CW2 (No. 162), Nb diffusing interstitially | r2SCAN meta-GGA | Bader atomic charge of niobium in the transition-state configuration 0.82 e | Nb magnetic moment at the saddle point 0 μB | saddle-point relaxation volume 20.6 Å³ | minimum Nb-C distance at the transition state 2.23 Å | minimum Nb-W distance at the transition state 2.49 Å